Computed values

Calculations on the fcc Cu(001) / Al-terminated θ-CuAl2(001) junction (lower crystal first, 29:5 ratio of surface cells, max. strain 0.7%, 3° between close-packed directions of adjacent crystals) with GGA-PBEsol (remark: the same calculation in r2SCAN missed its lab check; an idealized interface) yield a Wad of the Cu/CuAl2 interface with Cu below of 2.59 J/m2.
Calculations on an O atom (in a molecule with no bond to the surface; bonded to H and C; donating an H bond to O) of intact adsorbed acetylacetone (enol) on TMS-functionalized α-cristobalite SiO2(101) with 2.4 O-TMS and 2.4 OH per nm² (θ = 0.61 nm⁻²) with r2SCAN+rVV10 (remark: one of several forms of this termination; at best metastable, as a reacted form is lower) yield a d(O–H) of 1.02 Å, a d(O–C) of 1.32 Å, a H···O distance as donor D in D–H···O of 1.52 Å and a Δz above the uppermost heavy atom of the adsorbate-free surface of 1.3 Å.